Calculations on Li migration by the interstitial mechanism in BeO (wurtzite, charge +1) with RPA+ on HSE06's orbitals (remark: this method missed its lab check) yield a migration energy barrier Em within the (0 0 1) plane of 1.49 eV. With RPA+ on HSE06's orbitals, we obtain for Ru hopping between interstitial positions in 4H-carborundum (q = 0) (remark: this method missed its lab check) a migration energy barrier Em within the (0 0 1) plane of 1.73 eV.